Calculations on a surface Zn atom (bonded to 3 O, and to F of the adsorbate; level with the adsorbate-free surface's top heavy atom) beside intact adsorbed MoF6 on pristine (10-10)-oriented slab of wurtzite-phase ZnO (adsorbate coverage of 0.75 per nm²) with HSE06 ΔSCF on r2SCAN+rVV10 geometries (remark: its lab check passed, but had no case like this; at best metastable, as a reacted form is lower; a bond of the surface opens) yield an E$_B$(Zn 2p3/2) − E$_B$(substrate Zn 2p3/2) of 0.85 eV.